{"compound": "half-Heusler TiPtSn", "system": "at 600 K", "method": "r2SCAN", "cutoff frequency for 50% of the phonon heat transport in 100 nm grains [cm⁻¹]": 71, "cutoff frequency for 90% of the phonon heat transport in 100 nm grains [cm⁻¹]": 163}
{"compound": "Nb2FeB2", "space_group": "P4/mbm", "method": "PBEsol", "ρ (I ∥ a) at 300 K [μΩ cm]": 36, "c-axis resistivity at 300 K [μΩ cm]": 38}
{"compound": "pyrite-type PtN2", "method": "r2SCAN", "average phonon frequency of the Pt atoms [cm⁻¹]": 213, "average phonon frequency of the N atoms [cm⁻¹]": 705}
{"compound": "α-ZrNI", "system": "hole carriers", "method": "HSE06+SOC", "S (300 K, doping 1e+18 cm⁻³) [μV/K]": 427, "S (300 K, doping 1e+19 cm⁻³) [μV/K]": 236, "S (300 K, doping 1e+20 cm⁻³) [μV/K]": 91, "S (300 K, doping 1e+21 cm⁻³) [μV/K]": 66}